Computed values

Calculations on ZnHg2CdTe4 in Amm2 with DFT-r2SCAN yield a harmonic mean of the directional hole effective masses of 0.080 m_e.
With DFT-r2SCAN, we obtain for LaCN2I in P2_1/m (remark: doubtful) a harmonic mean of the directional hole effective masses of 0.628 m_e.
Calculations on PbSnScLiO6 in R3 with DFT (LDA) (remark: doubtful) yield a harmonic mean of the directional hole effective masses of 2.444 m_e.
Calculations on PtHf3S3Se5 in P3m1 with rVV10 (remark: doubtful: the gap is so narrow that the bands may be inverted) yield a harmonic mean of the directional hole effective masses of 0.279 m_e.
With PBEsol+U+D4, we obtain for erbium aluminate (ErAlO3) in R-3c a harmonic mean of the directional hole effective masses of 0.883 m_e and a largest atomic spin magnetic moment of 2.955 μB.
With SOGGA11, we obtain for AuBSe2 in I-42d a harmonic mean of the directional hole effective masses of 0.468 m_e.
With DFT-PBEsol, we obtain for Ge4Se3S in Cm (remark: doubtful) a harmonic mean of the directional hole effective masses of 0.727 m_e.
With DFT-PBEsol, we obtain for La2SrTe2F4 in I4/mmm a harmonic mean of the directional hole effective masses of 0.420 m_e, a G_Hill of 39.93 GPa, an E_Hill of 101.5 GPa, a second-order elastic constant C11 of 124.2 GPa and a second-order elastic constant C12 of 52.84 GPa.
With AM05, we obtain for NaRbSe in P4/nmm a harmonic mean of the directional hole effective masses of 1.188 m_e.
With r2SCAN+D3(BJ), we obtain for Cu4Na2K2Te3Se in Cm a harmonic mean of the directional hole effective masses of 0.234 m_e and a ΔE_mix vs. P-3m1 KNaCu2Te2 and P-3m1 KNaCu2Se2 of 10.93 meV per atom.
Calculations on half-Heusler NiZrGe with DFT (LDA) yield a harmonic mean of the directional hole effective masses of 0.606 m_e.
With AM05, we obtain for TaAg3Se4 in P-43m a harmonic mean of the directional hole effective masses of 0.625 m_e.